Within RPBE//rev-vdW-DF2, a layer of adsorbed C5H7O2 on a Mo(111) slab (1.55 nm² cell, acac: acetylacetonate) (remark: not checked against measurements) is found to have an average formation energy per adsorbate at a coverage of 0.6 nm⁻², relative to gas-phase CH4, H2O and H2 of 4.77 eV, an average formation energy per adsorbate at a coverage of 1.9 nm⁻², relative to gas-phase CH4, H2O and H2 of 4.89 eV, an average formation energy per adsorbate at a coverage of 2.6 nm⁻², relative to gas-phase CH4, H2O and H2 of 5.23 eV, an average formation energy per adsorbate at a coverage of 3.2 nm⁻², relative to gas-phase CH4, H2O and H2 of 5.55 eV and an average formation energy per adsorbate at a coverage of 3.9 nm⁻², relative to gas-phase CH4, H2O and H2 of 5.85 eV.
Within optB88-vdW//rev-vdW-DF2, an adlayer of Me-amd on Co/Si-terminated CoSi2(110) (1.21 nm² cell, Me-amd: N,N'-dimethylacetamidinate) (remark: not checked against measurements) is found to have an average formation energy per adsorbate at a coverage of 0.8 nm⁻², relative to gas-phase CH4, NH3 and H2 of 2.52 eV, an average formation energy per adsorbate at a coverage of 1.6 nm⁻², relative to gas-phase CH4, NH3 and H2 of 2.63 eV, an average formation energy per adsorbate at a coverage of 2.5 nm⁻², relative to gas-phase CH4, NH3 and H2 of 2.70 eV and an average formation energy per adsorbate at a coverage of 3.3 nm⁻², relative to gas-phase CH4, NH3 and H2 of 2.91 eV.
Within optB88-vdW//rev-vdW-DF2, an adlayer of atomic Cl on Ru/Si-terminated CsCl-type RuSi(110) (0.97 nm² cell) (remark: not checked against measurements) is found to have a mean energy of formation per adsorbate from Cl2(g) at 8.2 per nm² of -1.60 eV, a mean energy of formation per adsorbate from Cl2(g) at 9.3 per nm² of -1.52 eV, a mean energy of formation per adsorbate from Cl2(g) at 10.3 per nm² of -1.37 eV and a mean energy of formation per adsorbate from Cl2(g) at 12.3 per nm² of -1.12 eV.
Within r2SCAN+rVV10//rev-vdW-DF2, an adlayer of MeCp on Ir(211) (1.09 nm² cell) (remark: not checked against measurements) is found to have an integral formation energy per adsorbate at 0.9 nm⁻², CH4(g)/H2(g) references of 3.98 eV, an integral formation energy per adsorbate at 1.8 nm⁻², CH4(g)/H2(g) references of 4.14 eV and an integral formation energy per adsorbate at 2.7 nm⁻², CH4(g)/H2(g) references of 4.40 eV.